Computed values

Compound	Symmetry	Functional	NN Bi–Br separation [Å]	NN Tl–Br separation [Å]	NN Cs–Br separation [Å]
Cs2TlBiBr6	P21/c	r²SCAN+rVV10	2.86	3.16	3.60